crystal  space group  system  method  remark  result
YbBiO₂  R-3m, No. 166  -  MACE-MPA-0 (machine-learned potential)  -  shear modulus (Hill average) 42.37 GPa; Young's modulus (Hill average) 110.3 GPa; elastic constant C11 147.1 GPa; elastic constant C12 54.85 GPa; elastic constant C13 48.63 GPa; elastic constant C33 258.6 GPa
Cu₃AuAg₆  C2, No. 5  -  EAM (force field)  -  volume 15.7 Å³ per atom
MgSn3O4  I4mm  -  r2SCAN+rVV10  -  electron effective mass 0.46 electron masses
ScHSSe  Cmc2₁, No. 36  -  r2SCAN0  -  calculated band gap 2.97 eV
ZnHgSSe  P3m1, No. 156  -  GGA-PBEsol  -  lattice constant a 4.061 Å; lattice constant c 6.685 Å; density 6.556 g/cm³; mean distance to the nearest neighbour 2.408 Å; shortest distance from Hg to its first shell of neighbours 2.537 Å; longest distance from Hg to its first shell of neighbours 2.630 Å
U4ReOsAl6  P-3m1  +4.5% uniaxial strain along [0001]  r²SCAN  -  density of states within about 0.4 eV of the Fermi level 0.888 states/eV per atom; spin polarisation near the Fermi level 59.65 %; largest spin moment on one atom 2.382 μB
In2Ga2PSb3  P-4m2  -  DFT-LDA  -  calculated band gap 0.00 eV
Cs2MgSi  Cmcm  -  PET-OMat-S (machine-learned potential)  -  formation energy 0.07 eV per atom
VW₃Se₇Te  P3m1, No. 156  -  HSE12s  -  magnetic moment 0.09 μB per atom
CsCrSe₂  R-3m, No. 166  -  WC  -  magnetic moment 0.75 μB per atom
Ag2PbSiO4  I-4  at 16 GPa  r²SCAN  -  volume 12.7 Å³ per atom
AgCu₅P  P4/mmm, No. 123  -  AM05  doubtful: it includes the strain energy of another functional's geometry  formation energy 0.01 eV per atom